{"formula": "PH₃ adsorbate on a fluorinated α-Al₂O₃(0001) slab, 15.3 bridging F atoms/nm²", "case": "molecularly adsorbed at 0.73 per nm²", "xc": "HSE06-D3//r2SCAN+rVV10", "remark": "not checked against measurements", "E_ads (negative for stable adsorption) [eV]": -0.21}
{"formula": "SiHF₃/NiSi(010) (Ni/Si-terminated, axis convention b < a < c)", "xc": "rev-vdW-DF2", "remark": "this method missed its lab check; some starts fell apart, so it may be short-lived", "adsorption energy (negative values indicate binding) [eV]": -0.41, "formation energy referenced to gas-phase HF, SiH₄ and H₂ [eV]": -4.32}
{"formula": "AlCl₂F on Al-terminated Al₃Ta(110)", "xc": "rev-vdW-DF2", "remark": "this method missed its lab check", "adsorption energy (negative values indicate binding) [eV]": -2.39, "energy of formation from Al(s), HCl(g), HF(g) and H₂(g) [eV]": -5.64}
{"formula": "2,2,6,6-tetramethyl-3,5-heptanedione (enol) adsorbed on 4H-SiC(0001), with one OH on each top Si atom", "case": "molecularly adsorbed at 0.56 per nm²", "xc": "RPBE-D3//r2SCAN+rVV10", "remark": "not checked against measurements; an idealized termination", "E_ads (negative for stable adsorption) [eV]": -0.66}
{"formula": "CH4 adsorbed on Si-terminated ZrSi2(021) (axes c < a < b)", "xc": "rev-vdW-DF2", "remark": "this method missed its lab check", "adsorption energy (negative values indicate binding) [eV]": -0.12}
{"formula": "Mo(PF3)6 adsorbed on Mo(110)", "xc": "optB88-vdW//rev-vdW-DF2", "remark": "the same calculation in rev-vdW-DF2 missed its lab check", "adsorption energy (negative values indicate binding) [eV]": -0.65, "energy of formation from Mo(s), HF(g), PH₃(g) and H₂(g) [eV]": -13.05}
{"formula": "chd adsorbed on Ru(0001)", "case": "chd: 1,3-cyclohexadiene", "xc": "optB88-vdW//rev-vdW-DF2", "remark": "the same calculation in rev-vdW-DF2 missed its lab check", "adsorption energy (negative values indicate binding) [eV]": -2.29, "formation energy ΔE_f with respect to gaseous CH₄ and H₂ [eV]": 4.22}
{"formula": "dicobalt hexacarbonyl tert-butylacetylene adsorbed on Ir(111), with a quarter layer of O in fcc hollows (2×2)", "case": "molecularly adsorbed at 0.98 per nm²", "xc": "vdW-DF2", "remark": "not checked against measurements; at best metastable, as a reacted form is lower in r2SCAN+rVV10", "E_ads (negative for stable adsorption) [eV]": -0.54}
{"formula": "SiMe3(NMe2) adsorbed on bare wurtzite ZnO(10-10)", "case": "molecularly adsorbed at 0.75 per nm²", "xc": "rev-vdW-DF2//r2SCAN+rVV10", "remark": "not checked against measurements", "E_ads (negative for stable adsorption) [eV]": -1.39}
{"formula": "PH3 adsorbed on fluorinated β-Ga2O3(010), with 2.9 terminal F and 8.7 bridging F per nm²", "case": "coverage 0.73 per nm², intact", "xc": "ωB97M-V//r2SCAN+rVV10", "remark": "not checked against measurements; the surface is metastable, as it has a lower form; a bond of the surface opens", "E_ads (negative for stable adsorption) [eV]": -1.36}
{"formula": "Zr(NMe2)4 adsorbed on β-Si3N4(0001) with 6.0 NH2 and 6.0 NH per nm²", "case": "molecularly adsorbed at 0.67 per nm²", "xc": "ωB97M-V//r2SCAN+rVV10", "remark": "not checked against measurements", "E_ads (negative for stable adsorption) [eV]": -0.98}
{"formula": "SiF₃CH₃ adsorbed on (112)-oriented, Si-terminated tetragonal MoSi₂ after prior adsorption of 14.5 F atoms/nm²", "case": "slab cell with a surface area of 1.24 nm²", "xc": "optB88-vdW//rev-vdW-DF2", "remark": "the same calculation in rev-vdW-DF2 missed its lab check on clean surfaces; the surface itself rearranges; the layer rearranges into a lower form than its reference; an adsorbed state may be short-lived; may include a further rebuilding of the surface", "adsorption energy (negative values indicate binding) [eV]": -0.60, "adsorption energy penalty vs. the clean surface (positive = weaker binding) [eV]": -0.22}